{"compound": "amorphous InZnO_x (In/Zn = 1/3)", "system": "Zn atom (bonded to 4 O; 2.87 Å from the defect) at an O vacancy with one H 3.9 Å away (charge -1; as H on metal; the missing O was bonded to 1 In and 3 Zn; the metals nearest to the vacant site are Zn at 1.5 Å, Zn at 1.7 Å, Zn at 1.8 Å, Zn at 2.6 Å and Zn at 2.9 Å)", "method": "r2SCAN meta-GGA", "remark": "such values missed their lab check; a learned potential made the glass; metals trap two of the electrons, and in HSE06 such forms are almost never as stable as charge +1", "C_Q(⁶⁷Zn) [MHz]": -20.7, "EFG asymmetry parameter η": 0.88}
{"compound": "amorphous GaZnO_x (Ga/Zn = 1/2)", "system": "Zn atom (bonded to 5 O at 1.97 to 2.17 Å), no defects, quench #3", "method": "r2SCAN with semicore states", "remark": "such values missed their lab check; a learned potential made the glass", "C_Q(⁶⁷Zn) [MHz]": 30.1}
{"compound": "amorphous In-Ga-Zn-O (In:Ga:Zn = 2:1:3)", "system": "Zn atom (bonded to 5 O at 1.99 to 2.22 Å), no defects, quench #3", "method": "r2SCAN with semicore states", "remark": "such values missed their lab check; a learned potential made the glass", "C_Q(⁶⁷Zn) [MHz]": 10.0}
{"compound": "amorphous InZnO_x (In/Zn = 1/5)", "system": "Zn atom (bonded to 5 O; 2.36 Å from the defect) at an O vacancy holding two H (charge +2; as one H on metal and a hydroxyl; the missing O was bonded to 2 In and 2 Zn; nearest metals Zn at 1.8 Å, In at 2.4 Å, In at 2.4 Å, Zn at 2.8 Å and Zn at 3.6 Å)", "method": "r2SCAN meta-GGA", "remark": "such values missed their lab check; a learned potential made the glass", "C_Q(⁶⁷Zn) [MHz]": 8.8, "EFG asymmetry parameter η": 0.17}
{"compound": "amorphous InZnO_x (In/Zn = 1/2)", "system": "Zn atom (neighbours O at 1.94, 2.02, 2.03, 2.06 and 2.29 Å; nearest metal Zn at 2.97 Å; 2.92 Å from the defect) at interstitial H (charge +1; as a hydroxyl; nearest metals Zn at 2.3 Å, Zn at 2.5 Å, In at 2.7 Å, In at 2.7 Å and In at 2.7 Å)", "method": "LAK on r2SCAN geometries", "remark": "such values missed their lab check; a learned potential made the glass; the sign means little, as η is near 1", "C_Q(⁶⁷Zn) [MHz]": -12.9, "EFG asymmetry parameter η": 0.98}
{"compound": "amorphous In-Ga-Zn-O (In:Ga:Zn = 1:3:6)", "system": "Zn atom (bonded to 3 O and 1 H; to 4 O without the defect; 1.72 Å from the defect) at interstitial H (charge -1; as H on metal; nearest metals Zn at 1.6 Å, Zn at 1.7 Å, Zn at 2.8 Å, Zn at 2.8 Å and Ga at 2.9 Å)", "method": "HSE06 on r2SCAN geometries", "remark": "such values missed their lab check; a learned potential made the glass; usually not the lowest form at this charge; includes a lasting rearrangement of the glass; the sign means little, as η is near 1", "C_Q(⁶⁷Zn) [MHz]": -14.9}
{"compound": "amorphous GaZnO_x (Ga/Zn = 1/1)", "system": "Zn atom (bonded to 4 O; 3.69 Å from the defect) at interstitial H (charge +1; as a hydroxyl; nearest metals Ga at 2.3 Å, Zn at 2.4 Å, Zn at 2.5 Å, Ga at 2.7 Å and Ga at 2.8 Å)", "method": "r2SCAN meta-GGA", "remark": "such values missed their lab check; a learned potential made the glass", "C_Q(⁶⁷Zn) [MHz]": 29.3, "EFG asymmetry parameter η": 0.70}
{"compound": "amorphous Ga-Zn oxide (Ga:Zn = 1:5)", "system": "Zn atom (bonded to 4 O; 2.85 Å from the defect) at an O vacancy holding two H (charge 0; as two H on metals; the missing O was bonded to 4 Zn; nearest metals Zn at 2.0 Å, Zn at 2.1 Å, Zn at 2.4 Å, Zn at 2.8 Å and Zn at 2.9 Å)", "method": "HSE06 on r2SCAN geometries", "remark": "such values missed their lab check; a learned potential made the glass; includes a lasting rearrangement of the glass", "C_Q(⁶⁷Zn) [MHz]": -22.2}
{"compound": "amorphous In-Ga-Zn-O (In:Ga:Zn = 1:1:4)", "system": "Zn atom (bonded to 4 O at 1.91 to 2.09 Å) (the higher in coupling of 2 such), no defects, quench #6", "method": "LAK on r2SCAN geometries", "remark": "such values missed their lab check; a learned potential made the glass", "C_Q(⁶⁷Zn) [MHz]": 23.3}
{"compound": "amorphous GaZnO_x (Ga/Zn = 2/1)", "system": "Zn atom (bonded to 3 O at 1.90 to 1.94 Å), no defects, quench #3", "method": "LAK on r2SCAN geometries", "remark": "such values missed their lab check; a learned potential made the glass", "C_Q(⁶⁷Zn) [MHz]": 49.9}
{"compound": "amorphous In-Ga-Zn-O (In:Ga:Zn = 3:2:1)", "system": "Zn atom (bonded to 4 O at 1.88 to 2.22 Å), no defects, quench #4", "method": "LAK on r2SCAN geometries", "remark": "such values missed their lab check; a learned potential made the glass", "C_Q(⁶⁷Zn) [MHz]": -28.3}
{"compound": "amorphous In-Zn oxide (In:Zn = 5:1)", "system": "Zn atom (neighbours O at 1.96, 1.96, 1.96 and 2.03 Å; nearest metal In at 3.07 Å; 2.4 Å from the defect) at interstitial H (charge +1; as a hydroxyl; nearest metals Zn at 2.4 Å, In at 2.6 Å, In at 2.7 Å, In at 2.8 Å and Zn at 2.8 Å)", "method": "LAK on r2SCAN geometries", "remark": "such values missed their lab check; a learned potential made the glass", "C_Q(⁶⁷Zn) [MHz]": 17.5, "EFG asymmetry parameter η": 0.21}